Computed values

| formula | symmetry | case | experimental value | functional | remark | result |
|---|---|---|---|---|---|---|
| (110)-oriented Mg3VRh4 surface | P4/mmm, no. 123 | 10.8 Å film | - | r2SCAN | - | surface energy 1.78 J/m² |
| YCoAl5 | P4/mmm, no. 123 | neutral aluminum-on-cobalt antisite defect, 28-atom cell | - | AM05 | - | DOS near EF (about ±0.4 eV) 0.345 states/eV per atom |
| ZrNbFe2P2 | Pmn21, no. 31 | - | - | PBEsol | - | mean atomic volume 13.0 Å³/atom |
| InAl5As6 | P-4m2, no. 115 | carbon at the arsenic position (site 2 of 3), 1 in 12 | - | PBEsol | doubtful | cell spin magnetic moment 0.188 μB; maximum local spin moment 0.035 μB |
| MgTiAuAg | F-43m | - | - | r2SCAN+rVV10 | - | formation energy from the elements -0.28 eV atom⁻¹ |
| BaMgAu2Zn | - | (100)-cut slab, about 9 Å thick, with Pd for the outermost Au | - | r2SCAN | - | work function Φ 3.24 eV |
| (001)-oriented CaMg4Ag2 surface | P42/mnm, no. 136 | 4.5 Å film | - | LDA | doubtful | work function Φ 3.32 eV |
| roquesite (CuInS2) | - | thallium at the indium position, 25% Tl | undoped CuInS2 (I-42d): band gap 1.56 eV | HISS | - | calculated largest eigenvalue gap in the neighborhood of the Fermi level 1.509 eV; calculated occupied-unoccupied gap 1.509 eV |